Simulation summary

r2SCAN run on rhombohedral C₃KO₂V₄ (R-3m) finished: calculated Eg = 0.00 eV
HSE06 run on Ba2BeO3 (Cmcm) finished: calculated Eg = 4.07 eV
r2SCAN+U+rVV10 run on RbCrCl3 (Pm-3m) finished: calculated Eg = 0.00 eV
HSE06 run on monoclinic RbTe₅Y₃ (C2/m) finished: calculated Eg = 1.55 eV
HSE06 run on tetragonal Br₂I₂Th (P4bm) finished: calculated Eg = 2.67 eV
HSE06 run on rhombohedral InO₃Sc (R3c) finished: calculated Eg = 4.44 eV
r2SCAN run on hexagonal SrNiO3 (P63/mmc) finished: calculated Eg = 1.67 eV
r2SCAN run on rhombohedral Be₃PtRu₃V (R-3m) finished: calculated Eg = 0.00 eV